MEAM (force field) run on Co2MnFe (space group P4/mmm, tetragonal) finished: V/N = 12 Å^3/atom
LAK run on HfPdAgCd (space group F-43m) finished: V/N = 19 Å^3/atom
PET-OMAD-S+D3(BJ) (machine-learned potential) run on CdTiWO6 (space group P312, trigonal) finished: V/N = 12 Å^3/atom
LDA run on Cs2H2SeS (space group Pm, monoclinic) finished: V/N = 28 Å^3/atom